Task: estimate the r²SCAN result for MgSiO₃ post-perovskite in Cmcm, orthorhombic.
Answer: reflectivity at 589 nm 7.615 %, optical constant n at 589 nm 1.762, imaginary part of the refractive index at 589 nm 0.000, optical constant n at 193 nm 1.971 and imaginary part of the refractive index at 193 nm 0.053
Measurements on MgSiO3 (clinoenstatite) find a refractive index of 1.66 (at 589 nm, single value).